Simulation summary

Calculations on an In atom (neighbours O at 2.07, 2.11, 2.13, 2.16 and 2.39 Å; H at 2.43 Å; nearest metal Zn at 2.99 Å; 2.43 Å from the defect) at interstitial H (charge 0; as H on metal; nearest metals Zn at 1.7 Å, In at 2.1 Å, In at 2.4 Å, In at 3.0 Å and In at 3.3 Å) in amorphous In-Zn-O with In:Zn = 1:1 with LAK on r2SCAN geometries (remark: a learned potential made the glass; the structure isn't a minimum in HSE06; this form is never the stable one in HSE06) yield a net s spin on the atom (in its PAW sphere) of -0.003 electrons, a net p spin on the atom (in its PAW sphere) of -0.003 electrons and a net d spin on the atom (in its PAW sphere) of 0.001 electrons.
With r2SCAN+rVV10//rev-vdW-DF2, we obtain for the reaction Ru(tmm)(CO)2* → Ru(tmm)(CO)* + CO* on Al-terminated RuAl(100) (tmm: trimethylenemethane) (remark: this method puts whole depositions too far uphill; a bond is so stretched that an adsorbate may be little more than its pieces) a reaction energy (each species adsorbed separately) of 1.00 eV.
With scalar-relativistic r2SCAN, we obtain for an isolated pair of neutral Mo and Ir atoms (lowest electronic state found) a highest occupied orbital energy (1.4 Å apart) of -3.76 eV, a highest occupied orbital energy (1.5 Å apart) of -3.83 eV, a highest occupied orbital energy (1.6 Å apart) of -3.93 eV, a highest occupied orbital energy (1.8 Å apart) of -4.13 eV and a highest occupied orbital energy (2 Å apart) of -4.30 eV.
Calculations on the Σ17[1-10](223) symmetric tilt GB in BCC Ta with r²SCAN (remark: not checked against measurements; may depend on the cell's size) yield a work of separation of 4.73 J/m².